Calculated properties

Calculations on a free-standing (111) slab of polar orthorhombic (Pca21) HfO2 with 5 cation layers (polar axis ∥ c, biaxial strain ε = -1.5%, uncapped) with one-shot HSE06 on r2SCAN+rVV10 orbitals and geometries (remark: not checked against measurements) yield an energy of the corresponding bulk at the same strain with respect to unstrained monoclinic (P21/c) bulk of 95.1 meV per cation. Calculations on a free-standing (111) slab of cubic (Fm-3m) ZrO2 with 5 cation layers (at -3% biaxial strain, bare, held to its symmetry) with one-shot HSE06 on r2SCAN+rVV10 orbitals and geometries (remark: not checked against measurements) yield an energy of the corresponding bulk at the same strain with respect to unstrained monoclinic (P21/c) bulk of 228.9 meV per cation. Calculations on a free-standing (011) film of 8 cation layers cut from polar orthorhombic (Pca21) Hf0.5Zr0.5O2 (polar axis c, Hf and Zr in alternate planes, at +3% biaxial strain, bare, faces named by its polarization as cut) with LDA on r2SCAN+rVV10 geometries (remark: not checked against measurements) yield an energy of the corresponding bulk at the same strain with respect to unstrained monoclinic (P21/c) bulk of 147.6 meV per cation.